Simulation summary

NiAs-type iron(II) oxide was studied in PBE, where its magnetic moment equals 0.00 μB/atom.